compound, system, functional, remark, result
"Ru(0001), with a quarter layer of O in hcp hollows (2×2)", "surface Ru atom (bonded to 9 Ru, and to Ga of the adsorbate; 1.2 Å below the adsorbate-free surface's top heavy atom) beside reacted GaCl3 (split into ClGa (on Ru) and 2 × Cl (on Ru)), coverage 0.99 per nm²", PBEsol ΔSCF on r2SCAN+rVV10 geometries, "its lab check passed, but had no case like this; other products may be lower", Fermi-referenced Ru 3d5/2 XPS binding energy calibrated to a single measured peak 279.45 eV; Ru 3d5/2 relative binding energy (substrate line set to zero) -0.54 eV
bare RuAl(110), "surface Ru atom (bonded to 6 Al and 4 Ru, and to O of the adsorbate; level with the adsorbate-free surface's top heavy atom; one of 2 alike) beside reacted RuO4 (split into O2Ru (on Al and Ru) and 2 × O (on Al and Ru)), coverage 1.00 per nm²", r2SCAN ΔSCF on r2SCAN+rVV10 geometries, "its lab check passed, but had no case like this; its calibration, in a metal, may not carry over; other products may be lower", Fermi-referenced Ru 3d5/2 XPS binding energy calibrated to a single measured peak 279.00 eV